Calculated properties

When Pt(CH$_3$)$_2$(ads) on PtSi(011) (b < a < c setting) with outermost Si layer is calculated with rev-vdW-DF2 (remark: a pose with a barely broken bond is lower; some starts fell apart, so it may be short-lived), the shortest bond from adsorbate Pt to surface Si is 2.30 Å, the shortest bond from adsorbate Pt to surface Pt is 2.89 Å, the longest Pt-C bond length within the adsorbate is 2.08 Å and the C-H bond length within the adsorbate is 1.10 Å.